Simulation summary

Task: estimate the r²SCAN on r²SCAN+rVV10 geometries result for a surface S atom (bonded to Ge, and to Zn of the adsorbate; 0.1 Å below the adsorbate-free surface's top heavy atom) beside the adsorbed product of the step S-H* + ZnEt2 → S-ZnEt* + C2H6 on Ge(100)-2×1 surface saturated with H–Ge–Ge–SH dimers, all oriented the same way within a row (coverage 0.78 × 10¹⁴ cm⁻²) (remark: the product may have lower forms).
Answer: Bader charge of S (ground state) -0.84 e and Bader charge of S (with the core hole, counting its charge) -0.52 e

Q: What does r²SCAN on r²SCAN+rVV10 geometries give for an S atom (bonded to H and C, and to Ti of the surface) of intact adsorbed MeSH on hydroxylated anatase TiO2 (001) facet with 4.7 singly coordinated OH groups per nm² (coverage 0.78 × 10¹⁴ cm⁻²) (remark: the real surface's full reconstruction is left out)?
A: The Bader charge of S (ground state) is 0.11 e, the Bader charge of S (with the core hole, counting its charge) is -0.02 e and the adsorbate's gain of Bader electrons with the core hole (which overstates the charge transfer) is 0.20.

Q: What does DFT (r2SCAN) give for a single S atom inserted into amorphous Ta4N5 (one structural model, energetically preferred site, distances to Ta: 2.38, 2.46, 2.53, 2.90 Å) (remark: a most stable site has a host atom moved to another place, and a lower one may have been missed; a learned potential made the glass)?
A: The Bader charge of S is -1.03 e, the rough partial volume of S is 14.6 Å³ and the largest displacement of a host atom (one of N) is 2.10 Å.